Computed values

formula; space group; system; method; remark; result
WSSe; P-3m1, No. 164; two-dimensional (2D) nanosheet, 1L; LDA; doubtful; electron affinity (EA) 3.46 eV
ordered AlP0.4As0.6; R3m, No. 160; Zn dopant on an Al site (Zn_{Al}) (site 3 of 5), substituted fraction x = 1/15; SevenNet-l3i5+D3(BJ) (machine-learned potential); -; substitution energy E_sub 0.68 eV
ZrSiO4(100) surface; I-4m2, No. 119; film thickness 7.4 Å; PBEsol; -; "average nearest-neighbor distance 1.798 Å; slab thickness between the outermost nuclei 6.264 Å; closest atom–atom distance 1.636 Å"
ordered ZrSi1.5Ge0.5(100) surface; C2, No. 5; film thickness 9.0 Å; LDA; -; electron work function 4.28 eV